First-principles data

HSE run on WSTe in F-43m, (001) surface, 15.2 Å film finished: electron work function = 4.8 eV
r²SCAN run on InPtMg in I4mm, (100) surface, 15.6 Å thick layer finished: γ_surf = 1.2 J/m2
GGA-PBEsol run on ScSrAs in P4/nmm finished: E_f = -0.9 eV/atom
r²SCAN run on pyroxene-type GaBiO3 finished: theoretical band gap = 2.4 eV
GGA-PBEsol run on CuNiLaCa in Amm2 finished: E_f = -0.2 eV/atom
HSE run on Sc5Y3N8 in Cm, neutral Va_N center (site 5 of 8), 32-atom supercell, referenced to the pure elements (remark: doubtful: it includes the strain energy of another functional's geometry) finished: E_f = 3.6 eV
HSE run on Pd3Se in Cmcm, (100) surface, 3.8 Å film (remark: doubtful) finished: electron work function = 4.5 eV
r²SCAN run on ordered BeHg0.5Zn0.5S2 in Cm, neutral Va_Hg center, 32 atoms per supercell finished: average nearest-neighbor outward relaxation at the defect site = -0.250 angstrom, displacement d_max of the most displaced host atom = 0.388 angstrom
r²SCAN run on InRbPo in Cmcm, (001) surface, 8.3 Å thick layer finished: ionization potential = 3.6 eV
r²SCAN run on Ni3CaSb2 in C2/m, (100) surface, 21.3 Å thick layer finished: DOS near E_F (about ±0.2 eV) = 0.666 states/eV per atom
optB88-vdW run on Sn6Rh4Ba in I-42m, (001) surface, 14.4 Å thick layer finished: DOS near E_F (about ±0.2 eV) = 0.470 states/eV per atom
r²SCAN+rVV10 run on ScHfPd6 in P4/mmm, Ni substituting for Pd (next to 4 Hf and 8 Pd), 1 in 24 (remark: doubtful: the average over energy may be far from the value at the Fermi level itself, and can even change the other way) finished: DOS near E_F (about ±0.4 eV) = 0.354 states/eV per atom
GGA-PBEsol run on NiB in Cmcm finished: DOS near E_F (about ±0.2 eV) = 0.284 states/eV per atom, mean Fermi speed = 4.798 10⁵ m/s
SCAN run on AlGaInAs3 in P3m1, (11-20) surface, 10.3 Å thick layer finished: theoretical band gap = 1.1 eV
r²SCAN run on PtCo7 in Fm-3m, Cu_Pt center, on 1 of 4 sublattice sites finished: DOS near E_F (about ±0.4 eV) = 0.861 states/eV per atom, spin polarization near E_F = -70.95 %, total magnetization of the cell = 53.86 μ_B, maximum atom-resolved spin moment = 1.980 μ_B
LDA run on BiPd5As in P4/mmm finished: DOS near E_F (about ±0.4 eV) = 0.517 states/eV per atom